Computed values

Crystal; Space group; Functional; Result
LiPuO2(AsO4); P-1; r2SCAN; "average Li Bader charge 0.92 e; average Pu Bader charge 2.79 e; average As Bader charge 2.85 e; average O Bader charge -1.09 e"
Li4ErY3Se8; R-3m; r2SCAN; electron band mass 0.51 m0
MgAg8Au2; C2/m; r2SCAN; DOS at the Fermi level (SOC included) 0.26 per eV per atom
MgIr2Ga2; P4/mbm; r2SCAN; "shear elastic modulus 62.2 GPa; E 167 GPa; Poisson's ratio ν 0.34; density 11.9 g/cm3; hydrostatic bulk modulus 179 GPa; universal anisotropy 0.58"